Computed values

[r²SCAN] InB₅P₆ (#8): mean bond length between the B site and its 4 nearest neighbours = 2.029 Å
[r²SCAN] BGaAl2Sb4 (Cm): mean bond length between the B site and its 4 nearest neighbours = 2.386 Å
[GGA-PBEsol] In2BAlN4 (Pm): mean bond length between the B site and its 4 nearest neighbours = 1.742 Å
[r²SCAN] ScB₃N₄ (#8): mean bond length between the B site and its 4 nearest neighbours = 1.698 Å
[GGA-PBEsol] Ga₂ScB₃N₆ (#8): mean bond length between the B site and its 4 nearest neighbours = 1.666 Å